DFT results

compound & space group & theory & remark & ΔE_mix vs. P4mm Mo2Pt3Au3 and P4mm W2Pt3Au3 [meV/atom] \\
\hline
tetragonal MoW3Pt6Au6 & I4mm & EAM (force field) & doubtful: the cell and its end members may not have kept one structure & 6.743 \\
tetragonal MoWPt3Au3 & I4mm & DFT (LDA) & doubtful: it includes the strain energy of another functional's geometry & -1.513 \\